First-principles data

At the r²SCAN level, a neutral Te vacancy (site 3 of 4) in ScSb3Se2Te4 (Cm) (30-atom cell) shows a theoretical widest DOS gap near the Fermi level E<sub>F</sub> of 0.271 eV and a theoretical ε(lowest unoccupied) − ε(highest occupied) of 0.271 eV.
According to GGA-PBE, neutral antisite As on the Ru sublattice (As<sub>Ru</sub>) in marcasite-type ruthenium diarsenide (24-atom supercell, Ru-rich conditions) (remark: doubtful: it includes the strain energy of another functional's geometry) has an E<sub>form</sub> of 4.51 eV.
According to GGA-PBEsol, the (11-20) surface of WMoN2 (P3m1) (8.7 Å film) has a mean nearest-neighbour distance of 1.981 Å, a separation of the film's two opposite outermost atomic planes of 7.590 Å and a minimum distance between any two atoms of 1.927 Å.
At the DFT-LDA level, Bi at the Sn position (Bi<sub>Sn</sub>) in SnCdZr<sub>4</sub>C<sub>2</sub> (P-6m2, no. 187) (1-in-4 replacement) shows a substitutional energy of 0.46 eV.